Computed values

unsupported ultrathin film of rutile-phase GeO2 (P42/mnm) consisting of 6 cation planes parallel to (110), bare 2×1 supercell of 36 Å² with 1 Si substituting for Ge, dopants in cation layer 2 from the surface by PBEsol on r²SCAN+rVV10 geometries (remark: the same calculation in r2SCAN+rVV10 missed its lab check) → energy of segregation from the middle of the slab (negative if exothermic) -0.055 eV per Si